DFT results

wurtzite ZnO, V_Zn–F_O, charge 0, spin 1/2, about C1 symmetry, nucleus: Zn with 4 O at 1.93 to 2.01 Å, 2.01 Å from the atom with the most spin | DD-PBE0 on HSE06 geometries | quadrupole coupling eQVzz/h of ⁶⁷Zn 16.2 MHz | net spin on the atom (in its Voronoi cell) 0.009 electrons